Calculated properties

protonolysis reaction GeCl$_3$NH$_2$(g) + NH$_3$(g) → GeCl$_2$(NH$_2$)$_2$(g) + HCl(g) / r2SCAN-D4//ωB97X-D3(BJ) / enthalpy change from reactants to products at 298 K: 39.1 kJ mol⁻¹
rutile TiO$_2$ (110) with no adsorbates, reaction TiCl4 → TiCl3* + Cl* (dissociative adsorption), 1.15 nm² slab cell / HSE06-D3(BJ)//r2SCAN+rVV10 (remark: not checked against measurements; sensitive to the slab's thickness) / ΔE$_{ads}$ before reaction (negative if bound): -1.02 eV / energy of reaction, from isolated reactants to product: -2.21 eV / energy of the product at the best site found, relative to the separated reactants: -3.05 eV
fluorinated m-ZrO$_2$($\bar{1}$11) with 18.0 F/nm², reaction Zr* + 4 F* + 2 Hacac(g) → Zr vacancy + ZrF2(acac)2(g) + 2 HF(g) at a top Zr atom (originally bonded to 6 F; already out on the surface, 6.4 Å from its lattice site), rebuilt surface structure, A$_{cell}$ = 1.33 nm² / rev-vdW-DF2//r2SCAN+rVV10 (remark: r2SCAN+rVV10 missed its lab check on which materials etch; the last uptake includes an O atom's return to its site; the surface has many rebuilt forms, and lower ones may exist; the surface is metastable, as it has a lower form) / energy of the overall reaction per atom removed: 1.77 eV
reaction Co(iPr-dad)2(g) + Si2H6(g) → CoSi2(s) + 4 CH3CCH(g) + 4 HCN(g) + 9 H2(g), iPr-dad: 1,4-diisopropyl-1,4-diazabutadiene / rev-vdW-DF2 (remark: this method missed its lab check, putting depositions too far uphill) / reaction energy (electronic): 14.25 eV / Gibbs reaction energy at 200 °C, all gases at 1 bar each: 1.74 eV / Gibbs reaction energy at 300 °C, all gases at 1 bar each: -0.43 eV / Gibbs reaction energy at 400 °C, all gases at 1 bar each: -2.61 eV
α-phase Al$_2$O$_3$(0001) surface after hydroxylation, with an areal density of bridging OH of 15.3 nm⁻², reaction O-SiMe3* + [AlMe2(OiPr)]2 → O-Al2Me3(OiPr)2* + SiMe4 (inhibitor's displacement; following O-H* + SiMe3(NMe2) → O-SiMe3* + HNMe2; the grafted Si is bonded to one O of the surface), 1.37 nm² slab cell / transition-state theory on HSE06-D3(BJ)//r2SCAN+rVV10 (remark: not checked against measurements) / log₁₀ of the first-order rate constant for reaction from the adsorbed state, in s⁻¹, at 100 °C: -40.5 / log₁₀ of the first-order rate constant for reaction from the adsorbed state, in s⁻¹, at 200 °C: -29.3 / log₁₀ of the first-order rate constant for reaction from the adsorbed state, in s⁻¹, at 300 °C: -22.0 / log₁₀ of the first-order rate constant for reaction from the adsorbed state, in s⁻¹, at 400 °C: -16.9
amorphous ternary oxide containing gallium and zinc in a mole ratio of 1 to 5, O atom (bonded to 4 Zn; 3.58 Å from the defect) at an O vacancy holding one H (charge +1; as H on metal; the missing O was bonded to 2 Ga and 1 Zn; nearest metals Ga at 1.9 Å, Ga at 2.0 Å, Zn at 2.6 Å, Zn at 3.0 Å and Zn at 3.4 Å) / r2SCAN meta-GGA (remark: not checked against measurements; a learned potential made the glass; without the cell's charged background, about 0.2 eV higher per unit of positive charge; with the core hole its sign may differ) / initial-state contribution to the O 1s binding energy shift from the average over O atoms in the defect-free film: -0.18 eV / change in the atom's initial-state O 1s binding energy on introducing the defect: 0.32 eV
amorphous ternary oxide containing indium and zinc in a mole ratio of 1 to 3, O atom (bonded to 2 In and 2 Zn; to 1 In and 2 Zn without the defect; 3.35 Å from the defect) at interstitial H (charge +1; as a hydroxyl; nearest metals Zn at 2.4 Å, Zn at 2.5 Å, In at 2.6 Å, In at 2.9 Å and Zn at 2.9 Å) / r2SCAN meta-GGA (remark: such values missed their lab check; a learned potential made the glass; includes a lasting rearrangement of the glass) / ¹⁷O QCC (C_Q): 2.96 MHz / asymmetry parameter of the nuclear quadrupole interaction: 0.39
α-cristobalite SiO2(101) with 2.4 OSiMe3 and 2.4 OH per nm², Br atom (bonded to Ti; one of 4 alike) of intact adsorbed TiBr4, coverage 0.61 per nm² / r2SCAN+rVV10 (remark: one of several forms of this termination) / Br–Ti bond length: 2.36 angstrom / Δz above the uppermost heavy atom of the adsorbate-free surface: 1.0 angstrom
SiH$_4$ adsorbate on Ir(111) with a preadsorbed Me-amd density of 2.5 nm⁻², 1.61 nm² cell, Me-amd: N,N'-dimethylacetamidinate / optB88-vdW//rev-vdW-DF2 (remark: the same calculation in rev-vdW-DF2 missed its lab check on clean surfaces; a pose with a barely broken bond is lower; an adsorbed state may be short-lived; only a state on top of the layer, and a chemisorbed one may have been missed; it may split as it lands) / chemisorption or physisorption energy (negative if bound): -0.37 eV
amorphous Ga2O3, Ga atom (bonded to 6 O at 1.90 to 2.26 Å), defect-free, quenched sample 6 / r2SCAN meta-GGA (remark: such values missed their lab check; a learned potential made the glass) / C_Q (e²qQ/h) of ⁷¹Ga: -16.0 MHz / asymmetry parameter of the nuclear quadrupole interaction: 0.50
an O vacancy with added N near the interface of amorphous SiO2 on amorphous InGaZnO4, 1.2 Å into the amorphous InGaZnO4 from interface 2 / TASK (remark: one site in one model; the glass itself may hold the carrier; the defect moves or rebonds away from this site; an unsure charge correction; the same calculation in HSE06 missed its lab check) / ε(+4/-1) − E$_{VBM}$, a-InGaZnO$_4$: 0.64 eV
cubic rhodium aluminide (No. 221), Si randomly substituted for Al, Al-site fraction 12%, overall site fraction 6.1/100 / DFT (PBEsol) / minimum Si–Si nearest-neighbor distance: 3.00 angstrom / d$_{min}$(Si–Al): 2.94 angstrom / d$_{min}$(Si–Rh): 2.48 angstrom / minimum Al–Al nearest-neighbor distance: 2.92 angstrom / d$_{min}$(Al–Rh): 2.52 angstrom / minimum Rh–Rh nearest-neighbor distance: 2.77 angstrom
SnS2 (P-3m1), 1T polytype, in shear on (0001) along [-1100], other stresses relaxed / rev-vdW-DF2 (remark: the indices depend on the axes' setting, which may be turned 180° about c from the usual one) / shear force per unit deformed area at 1.4% shear strain: 0.15 GPa / shear force per unit deformed area at 3.5% shear strain: 0.40 GPa / shear force per unit deformed area at 7% shear strain: 0.77 GPa / shear force per unit deformed area at 8.8% shear strain: 0.89 GPa / shear force per unit deformed area at 10.5% shear strain: 0.98 GPa / shear force per unit deformed area at 12.2% shear strain: 1.00 GPa
P21/c HfO$_2$ with 3.12% of the cations replaced by Ba and 3.12% by W, zero stress, one Hf$_{30}$BaWO$_{64}$ special quasirandom structure (SQS) / DFT (PBEsol) (remark: not checked against measurements) / short lattice constant of the pseudocubic cell: 5.120 angstrom / middle pseudocubic lattice parameter: 5.198 angstrom / longest pseudocubic lattice constant: 5.266 angstrom
monoclinic zirconium dioxide (No. 14), silicon-silicon pair (Si$_{\mathrm{Zr}}$–Si$_{\mathrm{Zr}}$), lowest formation energy configuration for each q / r2SCAN meta-GGA (remark: the supercell may bias an open shell's anisotropy; not checked against measurements) / lowest principal elastic dipole moment at charge +1 and E$_F$ = E$_v$ (positive sign: defect expands the lattice): -24.9 eV / elastic dipole P$_{mid}$ (intermediate eigenvalue, positive for outward expansion of the crystal), charge +1, E$_F$ = VBM: -7.6 eV / highest elastic dipole principal value for the defect with charge +1, Fermi level at the top of the valence band (expansion positive): 1.0 eV
iron atom replacing hafnium in a free-standing 1T-HfSe$_2$ monolayer / r2SCAN+rVV10 (remark: such values missed their lab check) / transition level ε(−/2−) measured from the VBM: 1.12 eV / transition level ε(−/2−) measured down from the CBM: -0.17 eV / Fermi-level position of the -1/-2 charge-state transition, with the vacuum level as zero: -4.78 eV